Crystal  Symmetry  Functional  Result
RhPdPtCu  P4mm  DFT-r2SCAN  Rh-site V_zz -3.70 ×10²¹ V/m²; η_Q(Rh) 0.00; Pd-site V_zz 1.69 ×10²¹ V/m²; η_Q(Pd) 0.00; modulus of the palladium nuclear quadrupole coupling e²Qq/h 26.9 MHz; frequency of the uppermost Pd NQR line 8.07 MHz
NbCoRhGa  F-43m  DFT-r2SCAN  abs. cross section per particle volume (small sphere in water, 400–700 nm) 6.6 μm²/μm³; abs. cross section per particle volume (small sphere in water, 700–1350 nm) 2.1 μm²/μm³
RbBaCoH6  F-43m  r2SCAN shifted to the HSE06 gap  static index of refraction (electronic only) 1.78; high-frequency dielectric constant 3.18; index of refraction at 589 nm 1.82; Abbe's number 34; direct absorption onset at α = 1 μm⁻¹ 4.43 eV; theoretical excess of the optical onset over the energy gap 0.19 eV
Zr2Zn2C  R-3m  DFT-r2SCAN  ρλ product along the least favorable axis 28.2 ×10⁻¹⁶ Ω m²